First-principles data

Calculations on a film with its surfaces parallel to the (110) planes of MgScGa (about 9 Å thick, with La for the outermost Sc) with PBEsol yield a mean distance to the nearest neighbour of 2.737 Å, a height between the outermost atoms of 7.702 Å and a distance from a replaced site to the nearest atom of the rest of the film of 2.956 Å.
With HSE06, we obtain for the (010) RbGaP surface [C2/m] (9.9 Å film) a mean distance to the nearest neighbour of 2.648 Å, a distance between the film's outermost nuclei of 9.125 Å and a shortest distance between two atoms of 2.277 Å.
Calculations on the (100) surface of ScAl2Si [I-4m2] (5.8 Å film) with r2SCAN yield a mean distance to the nearest neighbour of 2.702 Å, a distance between the film's outermost nuclei of 4.237 Å and a shortest distance between two atoms of 2.618 Å.
With r2SCAN, we obtain for the (10-10) Ba5Ca surface [P-62m] (12.8 Å film) (remark: doubtful: the cells may differ in a second way, such as a distortion that only some of them made, so their differences needn't come from the stated change) a mean distance to the nearest neighbour of 4.274 Å, a distance between the film's outermost nuclei of 11.64 Å and a shortest distance between two atoms of 4.226 Å.
Calculations on the (101) surface of La4Sc [I4/mmm] (10.7 Å film) with r2SCAN yield a mean distance to the nearest neighbour of 3.431 Å, a distance between the film's outermost nuclei of 9.902 Å and a shortest distance between two atoms of 3.249 Å.
Calculations on a film with its surfaces parallel to the (001) planes of Sc2NiAl4Si2 (about 9 Å thick (on the ordered crystal's own axes), with Lu for the outermost Sc) with PBEsol yield a mean distance to the nearest neighbour of 2.559 Å, a height between the outermost atoms of 6.901 Å and a distance from a replaced site to the nearest atom of the rest of the film of 2.818 Å.
Calculations on the (101) TaW4Mo5 surface [P4/mmm] (12.4 Å film) with r2SCAN yield a mean distance to the nearest neighbour of 2.652 Å, a distance between the film's outermost nuclei of 11.51 Å and a shortest distance between two atoms of 2.559 Å.
With PBEsol, we obtain for the (001) surface of ScMnGe [P4/nmm] (13.4 Å film) a mean distance to the nearest neighbour of 2.565 Å, a distance between the film's outermost nuclei of 10.94 Å and a shortest distance between two atoms of 2.479 Å.